Task: estimate the optPBE-vdW result for Cd2Ta8C4AsP (Imm2) (remark: doubtful: it includes the strain energy of another functional's geometry).
Answer: energy of mixing from Ta4CdC2As and Ta4CdC2P in the P-6m2 structure 3.942 meV/atom